At the r2SCAN+rVV10 level, ordered GeTe0.5Se0.5 (R3m, rhombohedral) (at a temperature of 300 K) shows a frequency below which heat is carried in 100 nm grains (50%) of 58 cm-1 and a frequency below which heat is carried in 100 nm grains (90%) of 89 cm-1.
According to DFT-r2SCAN, YbHCl (P4/nmm, tetragonal) (at a temperature of 300 K) has a frequency below which heat is carried in 100 nm grains (50%) of 63 cm-1 and a frequency below which heat is carried in 100 nm grains (90%) of 113 cm-1.
At the r2SCAN+U level, BaMgVF6 (P-31c) (at 300 K) shows a frequency below which heat is carried in 100 nm grains (50%) of 49 cm-1 and a frequency below which heat is carried in 100 nm grains (90%) of 177 cm-1.
At the DFT-r2SCAN level, Li2O (P4_2/mnm, tetragonal) (at a temperature of 300 K) shows a frequency below which heat is carried in 100 nm grains (50%) of 204 cm-1 and a frequency below which heat is carried in 100 nm grains (90%) of 379 cm-1.
At the DFT-r2SCAN level, ordered Mg0.5Zn0.5S (Pmn2_1, orthorhombic) (at a temperature of 600 K) shows a frequency below which heat is carried in 100 nm grains (50%) of 72 cm-1 and a frequency below which heat is carried in 100 nm grains (90%) of 149 cm-1.
According to DFT-r2SCAN, BaCaC2O6 (P2_1/m, monoclinic) (at a temperature of 300 K) has a frequency below which heat is carried in 100 nm grains (50%) of 51 cm-1 and a frequency below which heat is carried in 100 nm grains (90%) of 226 cm-1.
According to DFT-r2SCAN, Sc2CaBaF10 (I4/mmm, tetragonal) (at a temperature of 300 K) has a frequency below which heat is carried in 100 nm grains (50%) of 66 cm-1 and a frequency below which heat is carried in 100 nm grains (90%) of 304 cm-1.
At the r2SCAN+U level, BaFe2(PO4)2 (P1) (at 300 K) shows a frequency below which heat is carried in 100 nm grains (50%) of 81 cm-1 and a frequency below which heat is carried in 100 nm grains (90%) of 278 cm-1.